At the LAK level, Ba2CaSi6 (space group R-3) (remark: doubtful: it includes the strain energy of another functional's geometry) shows a mixing energy relative to BaSi2 and CaSi2 in the P-3m1 structure of 17.23 meV/atom.